Calculated properties

With RPBE, we obtain for the S-substituted Σ5 (210)[001] STGB (Ru site) of CsCl-type RuAl (boundary loaded with 0.84 solute atoms per nm²) (remark: not checked against measurements) an E_seg at the most stable site vs. the same site type in bulk RuAl (negative if bound) of -1.90 eV.